Simulation summary

We ran DFT (PBEsol) on Li4S3OH4 in Pm (remark: doubtful: the cell and its end members may not have kept one structure) and found that its LiOH–LiSH mixing energy (Ama2 endmembers as reference) is 18.91 meV per atom.